compound; space group; theory; result
ZnMnAl₄S₈; P4̄, #81; r2SCAN+rVV10; "density 2.75 g/cm³; energy above competing phases 22 meV/atom; cohesive energy 4.41 eV/atom"
Mn₃Al₄; Immm, #71; r2SCAN; "density 4.49 g/cm³; energy above competing phases 121 meV/atom; cohesive energy 3.62 eV/atom; states at Fermi level 0.53 per eV per atom"
AcN (actinium mononitride); P6₃mc, #186; r2SCAN; "density 8.02 g/cm³; energy above competing phases -173 meV/atom; cohesive energy 5.45 eV/atom"
Ta₂Ge; I4/mcm, #140; r2SCAN+rVV10; "density 14.49 g/cm³; energy above competing phases 58 meV/atom; cohesive energy 7.27 eV/atom; states at Fermi level 0.58 per eV per atom"
AgCuAl₂O₄; P6̄m2, #187; r2SCAN; "density 5.74 g/cm³; energy above competing phases 27 meV/atom; cohesive energy 5.40 eV/atom"
CuCd₂GaTe₄; I4̄2m, #121; r2SCAN; "density 5.80 g/cm³; energy above competing phases 25 meV/atom; cohesive energy 2.68 eV/atom"
KMgP; P4/nmm, #129; r2SCAN; "density 2.09 g/cm³; energy above competing phases -167 meV/atom; cohesive energy 2.79 eV/atom"
YFe₄Al; F4̄3m, #216; r2SCAN; "density 6.26 g/cm³; energy above competing phases 137 meV/atom; cohesive energy 4.42 eV/atom; states at Fermi level 1.06 per eV per atom"
HoPdAl; Pnma; r2SCAN; "density 8.51 g/cm³; energy above competing phases -50 meV/atom; states at Fermi level 0.41 per eV per atom"
VRh₂; Cmcm, #63; r2SCAN; "density 10.47 g/cm³; energy above competing phases 72 meV/atom; cohesive energy 5.54 eV/atom; states at Fermi level 0.66 per eV per atom"
TiMo₅; C2/m, #12; r2SCAN+D4; "density 9.42 g/cm³; energy above competing phases 2 meV/atom; states at Fermi level 0.53 per eV per atom"
Nd3InC; Pm-3m; r2SCAN+rVV10; "density 6.96 g/cm³; energy above competing phases -34 meV/atom; states at Fermi level 0.30 per eV per atom"